Computed values

crystal & case & functional & remark & result \\
\hline
a-InGaZnO4 (cooling rate 270 K/ps) & O atom (bonded to 1 In and 2 Ga; 3.22 Å from the defect) (the lower in coupling of 2 such) at interstitial H (charge -1; as H on metal; nearest metals Zn at 1.7 Å, In at 1.9 Å, Ga at 2.9 Å, In at 3.1 Å and Ga at 3.5 Å) & HSE06 on r²SCAN geometries & such values missed their lab check; a learned potential made the glass; usually not the lowest form at this charge; includes a lasting rearrangement of the glass & electric quadrupole coupling constant C_Q of the O-17 nucleus 4.75 MHz \\
amorphous In-Ga-Zn oxide (In:Ga:Zn = 1:2:1) & O atom (bonded to 1 In and 2 Ga; 3.08 Å from the defect) at an O vacancy holding two H (charge 0; as two H on metals; the missing O was bonded to 1 In, 2 Ga and 1 Zn; nearest metals Zn at 1.9 Å, Ga at 2.0 Å, In at 2.2 Å, Ga at 3.0 Å and Ga at 3.2 Å) & HSE06 on r²SCAN geometries & such values missed their lab check; a learned potential made the glass; includes a lasting rearrangement of the glass & electric quadrupole coupling constant C_Q of the O-17 nucleus 6.05 MHz \\
amorphous In-Ga-Zn oxide (In:Ga:Zn = 3:1:1) & O atom (bonded to 3 In at 2.08 to 2.28 Å), defect-free, quenched sample 2 & r²SCAN with semicore states & such values missed their lab check; a learned potential made the glass & electric quadrupole coupling constant C_Q of the O-17 nucleus 4.24 MHz \\
In-Ga-Zn oxide (amorphous, 4:2:3 metal atomic ratio) & O atom (bonded to 3 In and 1 Zn at 2.03 to 2.31 Å), defect-free quenched configuration #2 & LAK on r²SCAN geometries & such values missed their lab check; a learned potential made the glass & electric quadrupole coupling constant C_Q of the O-17 nucleus -2.21 MHz \\
am-Ga2O3 & O atom (bonded to 3 Ga; 2.69 Å from the defect) at an O vacancy holding two H (charge 0; as two H on metals; the missing O was bonded to 3 Ga; nearest metals Ga at 1.8 Å, Ga at 1.8 Å, Ga at 2.5 Å, Ga at 3.1 Å and Ga at 3.5 Å) & LAK on r²SCAN geometries & such values missed their lab check; a learned potential made the glass & electric quadrupole coupling constant C_Q of the O-17 nucleus 5.11 MHz \\
a-GaZnO (Ga:Zn = 2:1) & O atom (bonded to 3 Ga; 2.68 Å from the defect) at an O vacancy holding one H (charge +1; as H on metal; the missing O was bonded to 3 Ga; nearest metals Ga at 1.8 Å, Ga at 2.0 Å, Ga at 2.3 Å, Zn at 3.2 Å and Ga at 3.3 Å) & HSE06 on r²SCAN geometries & such values missed their lab check; a learned potential made the glass & electric quadrupole coupling constant C_Q of the O-17 nucleus 6.13 MHz \\
In-Ga-Zn oxide (amorphous, 10:1:1 metal atomic ratio) & O atom (bonded to 3 In and 1 Zn; 3.09 Å from the defect) at interstitial H (charge -1; as a hydroxyl; nearest metals Zn at 2.5 Å, In at 2.6 Å, In at 2.7 Å, In at 3.4 Å and In at 3.6 Å) & r2SCAN meta-GGA & such values missed their lab check; a learned potential made the glass; it may ionize in a larger cell; metals trap two of the electrons, and in HSE06 such forms are almost never as stable as charge +1; includes a lasting rearrangement of the glass & electric quadrupole coupling constant C_Q of the O-17 nucleus -2.97 MHz; electric field gradient asymmetry parameter 0.75 \\
In-Ga-Zn oxide (amorphous, 1:1:2 metal atomic ratio) & O atom (bonded to 1 Ga and 2 Zn; 3.20 Å from the defect) at an O vacancy (charge +2; the missing O was bonded to 2 Ga and 1 Zn; nearest metals Zn at 1.9 Å, Ga at 2.2 Å, Zn at 2.5 Å, Zn at 2.6 Å and Ga at 2.9 Å) & HSE06 on r²SCAN geometries & such values missed their lab check; a learned potential made the glass; includes a lasting rearrangement of the glass & electric quadrupole coupling constant C_Q of the O-17 nucleus 5.50 MHz \\
In-Ga-Zn oxide (amorphous, 3:1:2 metal atomic ratio) & O atom (bonded to 1 In and 2 Zn; 3.84 Å from the defect) at interstitial H (charge -1; as a hydroxyl; nearest metals Zn at 2.2 Å, In at 2.5 Å, In at 2.7 Å, Ga at 3.3 Å and Ga at 3.3 Å) & LAK on r²SCAN geometries & such values missed their lab check; a learned potential made the glass; the structure isn't a minimum in HSE06; it may ionize in a larger cell; metals trap two of the electrons, and in HSE06 such forms are almost never as stable as charge +1; includes a lasting rearrangement of the glass & electric quadrupole coupling constant C_Q of the O-17 nucleus 2.23 MHz \\
In-Ga-Zn oxide (amorphous, 5:1:3 metal atomic ratio) & O atom (bonded to 1 In and 2 Ga; 3.64 Å from the defect) at an O vacancy holding one H (charge -1; as H on metal; the missing O was bonded to 2 In, 1 Ga and 1 Zn; nearest metals In at 1.8 Å, In at 1.9 Å, In at 2.7 Å, In at 3.3 Å and Ga at 3.6 Å) & LAK on r²SCAN geometries & such values missed their lab check; a learned potential made the glass; it may ionize in a larger cell; metals trap two of the electrons, and in HSE06 such forms are almost never as stable as charge +1 & electric quadrupole coupling constant C_Q of the O-17 nucleus 3.46 MHz \\
In-Ga-Zn oxide (amorphous, 1:3:6 metal atomic ratio) & O atom (bonded to 1 In, 1 Ga and 2 Zn; 3.21 Å from the defect) at interstitial H (charge +1; as a hydroxyl; nearest metals Zn at 2.4 Å, Ga at 2.4 Å, Ga at 2.5 Å, Ga at 2.5 Å and Zn at 2.6 Å) & HSE06 on r²SCAN geometries & such values missed their lab check; a learned potential made the glass; includes a lasting rearrangement of the glass & electric quadrupole coupling constant C_Q of the O-17 nucleus -3.42 MHz \\